We ran TASK on germanium on the hafnium site near the interface of a-HfO2 on a-InGaZn4O7 (5-coordinated site (all O) in amorphous HfO2, 1.1 Å away from interface 1) (remark: one site in one model; one charge is only metastable; the glass itself may hold the carrier; includes a wider rearrangement of the stack; involves a charge at which the stack's own anions bond to each other; the same calculation in HSE06 missed its lab check) and found that its +2/0 trap level above the valence band edge of amorphous InGaZn4O7 is 0.04 eV.